Simulation summary

r2SCAN predicts that Y₄NiPd₁₅P₈ (space group C2) has a lattice parameter along the a axis of 9.258 angstrom, a b of 13.04 angstrom and a c-axis lattice parameter of 8.160 angstrom.
r2SCAN gives a Br dopant on a S site (site 2 of 2) in Y₄AgSeS₂ (space group P2/m) (1/8 substitution) a lattice parameter along the a axis of 7.024 angstrom, a b of 3.964 angstrom, a c-axis lattice parameter of 7.084 angstrom, an average bond length at the dopant site (6 nearest neighbors) of 2.996 angstrom and a lattice volume change on a per-atom basis of 1.608 %.
rVV10 gives an I dopant on a Se site in 1T-VSe₂ (1/18 substitution) a lattice parameter along the a axis of 3.431 angstrom, a c-axis lattice parameter of 6.264 angstrom, an average bond length at the dopant site (3 nearest neighbors) of 2.821 angstrom and a lattice volume change on a per-atom basis of 2.299 %.
r2SCAN predicts that Au₅Ag (space group P4/mmm) has a lattice parameter along the a axis of 2.924 angstrom and a c-axis lattice parameter of 12.27 angstrom.
r2SCAN gives Pd3Te4 (space group C2/m) a lattice parameter along the a axis of 13.21 angstrom, a b of 4.181 angstrom, a c-axis lattice parameter of 7.003 angstrom, a crystal density of 8.338 g/cm^3, an average nearest-neighbor distance of 2.729 angstrom and a β (conventional cell) of 121.3 degrees.
HSE06 gives In₃Al₂PAs₄ (space group Imm2) a lattice parameter along the a axis of 4.150 angstrom, a b of 4.161 angstrom, a c-axis lattice parameter of 29.49 angstrom, a crystal density of 4.754 g/cm^3, an average nearest-neighbor distance of 2.516 angstrom and a mean interatomic distance between aluminum and its 4 nearest neighbouring atoms of 2.464 angstrom.
r2SCAN+D3(BJ) predicts that ordered ZrS₁.₇₅Se₀.₂₅ (space group P3m1) has a lattice parameter along the a axis of 3.684 angstrom and a c-axis lattice parameter of 23.53 angstrom.
PBEsol gives W₃MoCrN₅ (space group P3m1) a lattice parameter along the a axis of 2.821 angstrom and a c-axis lattice parameter of 13.98 angstrom.
r2SCAN+rVV10 gives ZrWMo₂S₈ (space group P-6m2) a lattice parameter along the a axis of 3.264 angstrom and a c-axis lattice parameter of 24.81 angstrom.
PBEsol gives Fe2Ir (space group Cmcm) (remark: not the ground state; doubtful) a lattice parameter along the a axis of 2.588 angstrom, a b of 13.22 angstrom, a c-axis lattice parameter of 4.024 angstrom, a crystal density of 14.66 g/cm^3, an average nearest-neighbor distance of 2.486 angstrom and a smallest interatomic separation of 2.479 angstrom.
r2SCAN gives Al substituting for Ge (site 1 of 2) in Y8Ge5Sn (space group I-4) (10% Al) a lattice parameter along the a axis of 8.975 angstrom, a c-axis lattice parameter of 8.900 angstrom, an average bond length at the dopant site (8 nearest neighbors) of 3.122 angstrom and a lattice volume change on a per-atom basis of 0.737 %.
r2SCAN predicts that a Ga dopant on an Au site (site 1 of 4) in Mg₂Au₉Zn (space group P4/mmm) (1/18 substitution) has a lattice parameter along the a axis of 4.134 angstrom, a c-axis lattice parameter of 11.95 angstrom, an average bond length at the dopant site (12 nearest neighbors) of 2.836 angstrom and a lattice volume change on a per-atom basis of -0.408 %.
PBEsol gives a slab cut parallel to the (001) plane of MnO₂ (thickness t ≈ 10 Å) (remark: not the ground state) a lattice parameter along the a axis of 2.837 angstrom, a b of 13.35 angstrom, an average nearest-neighbor distance of 1.851 angstrom and a thickness between the outermost atoms of 10.76 angstrom.
r2SCAN predicts that In4NAs3 (space group P-4m2) has a lattice parameter along the a axis of 4.136 angstrom and a c-axis lattice parameter of 11.53 angstrom.
r2SCAN predicts that CaRhGeSi₂ (space group I4mm) has a lattice parameter along the a axis of 4.181 angstrom and a c-axis lattice parameter of 10.19 angstrom.
HSE06 gives a Ni dopant on an In site in K₂NaInBr₄ (space group P2/m) (1/4 substitution) a lattice parameter along the a axis of 7.914 angstrom, a b of 4.526 angstrom, a c-axis lattice parameter of 8.035 angstrom, an average bond length at the dopant site (6 nearest neighbors) of 2.899 angstrom and a lattice volume change on a per-atom basis of -3.827 %.
r2SCAN predicts that Sr2LaRh4Sb3 (space group P-4m2) has a lattice parameter along the a axis of 4.601 angstrom and a c-axis lattice parameter of 10.99 angstrom.
HSE06 gives ordered Cs₀.₄Li₀.₆At (space group C2/m) a lattice parameter along the a axis of 17.29 angstrom, a b of 4.863 angstrom and a c-axis lattice parameter of 11.32 angstrom.
r2SCAN gives a Cl dopant on a Se site in stannite-type Cu₂HgSnSe₄ (1/16 substitution) a lattice parameter along the a axis of 5.854 angstrom, a c-axis lattice parameter of 11.59 angstrom, an average bond length at the dopant site (4 nearest neighbors) of 2.702 angstrom and a lattice volume change on a per-atom basis of 0.520 %.
r2SCAN+D3(BJ) gives SnSSe (space group P6₃mc) a lattice parameter along the a axis of 3.742 angstrom and a c-axis lattice parameter of 12.22 angstrom.
r2SCAN gives an O dopant on a C site (next to 3 Al and 3 Ti) in Al₄Ti₃C₆ (space group R-3m) (with 16.7% oxygen) a lattice parameter along the a axis of 3.225 angstrom, a c-axis lattice parameter of 47.59 angstrom, an average bond length at the dopant site (6 nearest neighbors) of 2.337 angstrom and a lattice volume change on a per-atom basis of 1.777 %.
r2SCAN predicts that Ge substituting for Al (site 6 of 7) in GaAl7P3As5 (space group Pm) (1 in 14) has a lattice parameter along the a axis of 9.699 angstrom, a b of 3.974 angstrom, a c-axis lattice parameter of 9.686 angstrom, an average bond length at the dopant site (4 nearest neighbors) of 2.466 angstrom and a lattice volume change on a per-atom basis of 0.296 %.
r2SCAN predicts that akimotoite (MgSiO₃) (space group R-3) has a lattice parameter along the a axis of 4.731 angstrom and a c-axis lattice parameter of 13.56 angstrom. Experimentally, it has a = 4.736, c = 13.55 Å (akimotoite (ilmenite type), 298 K).
r2SCAN predicts that D88 Zr₅Si₃ has a lattice parameter along the a axis of 8.000 angstrom and a c-axis lattice parameter of 5.565 angstrom. Experimentally, Zr5Si3 (P63/mcm) has a = 7.87, c = 5.547 Å (Mn5Si3 type).
r2SCAN predicts that Pd6B (space group C2/c) has a lattice parameter along the a axis of 4.941 angstrom, a b of 8.531 angstrom and a c-axis lattice parameter of 9.448 angstrom.
r2SCAN predicts that Cd substituting for In in MgInVO4 (space group Imma) (1 in 4) has a lattice parameter along the a axis of 6.016 angstrom, a b of 6.213 angstrom, a c-axis lattice parameter of 8.812 angstrom, an average bond length at the dopant site (6 nearest neighbors) of 2.273 angstrom and a lattice volume change on a per-atom basis of -0.208 %.
r2SCAN predicts that a Hg dopant on a Ga site in GaAl₂P₃ (space group P2₁) (1/4 substitution) has a lattice parameter along the a axis of 3.848 angstrom, a b of 6.406 angstrom, a c-axis lattice parameter of 10.31 angstrom, an average bond length at the dopant site (4 nearest neighbors) of 2.513 angstrom and a lattice volume change on a per-atom basis of 1.652 %.
r2SCAN predicts that a Sb dopant on a Ge site (site 3 of 5) in ordered Sn₀.₃₇₅Ge₀.₃₁₂₅Si₀.₃₁₂₅ (space group P3m1) (1/15 substitution) has a lattice parameter along the a axis of 4.207 angstrom, a c-axis lattice parameter of 27.71 angstrom, an average bond length at the dopant site (4 nearest neighbors) of 2.811 angstrom and a lattice volume change on a per-atom basis of 1.120 %.
PBEsol predicts that In₆GaAs₅Sb₂ (space group Cm) has a lattice parameter along the a axis of 7.534 angstrom, a b of 4.350 angstrom and a c-axis lattice parameter of 25.07 angstrom.
r2SCAN+D3(BJ) predicts that an O dopant on a Se site (site 4 of 5) in Pt₅SSe₅Te₄ (space group P3m1) (1/15 substitution) has a lattice parameter along the a axis of 3.821 angstrom, a c-axis lattice parameter of 26.13 angstrom, an average bond length at the dopant site (3 nearest neighbors) of 2.289 angstrom and a lattice volume change on a per-atom basis of -0.389 %.
r2SCAN predicts that D1a WNi₄ has a lattice parameter along the a axis of 5.685 angstrom, a c-axis lattice parameter of 3.514 angstrom, a crystal density of 12.24 g/cm^3, an average nearest-neighbor distance of 2.509 angstrom and a mean interatomic distance between tungsten and its 12 nearest neighbouring atoms of 2.526 angstrom. Experiment gives it a = 5.73, c = 3.553 Å (tetragonal b.c., ordered, X-ray diffraction).
r2SCAN+D3(BJ) gives a Ta dopant on a Hf site (site 1 of 3) in Hf₃Ti₂Se₉Te (space group P3m1) (1/9 substitution) a lattice parameter along the a axis of 3.675 angstrom, a c-axis lattice parameter of 31.02 angstrom, an average bond length at the dopant site (6 nearest neighbors) of 2.609 angstrom and a lattice volume change on a per-atom basis of -1.191 %.